Computed values

Task: estimate the optB88-vdW result for Ti3Pt2Ga intermetallic (P4/mmm).
Answer: ΔHf -0.77 eV per atom

Task: estimate the r2SCAN result for In2Al2AsBi3 (R3m).
Answer: ΔHf -0.12 eV per atom

Task: estimate the PET-OMat-S (machine-learned potential) result for Nb4Pt (I4/m).
Answer: ΔHf -0.24 eV per atom

Q: What does r2SCAN give for cadmium lead selenide (Cd3PbSe4) (R3m)?
A: The ΔHf is -0.67 eV per atom.

Task: estimate the PET-MAD-S 1.6+D3(BJ) (machine-learned potential) result for chalcopyrite MgSiP2.
Answer: ΔHf -0.53 eV per atom

Experiment gives Ba1 F6 Si1 (R-3m) a formation enthalpy of -2894 kJ/mol (298 K).
Task: estimate the PBEsol result for Ba1 F6 Si1 (R-3).
Answer: ΔHf -3.55 eV per atom

Q: What does PBEsol give for TiMnRhGe (F-43m)?
A: The ΔHf is -0.62 eV per atom.

Task: estimate the HSE06 result for TiTaPtAl5 intermetallic (Pmm2).
Answer: ΔHf -0.55 eV per atom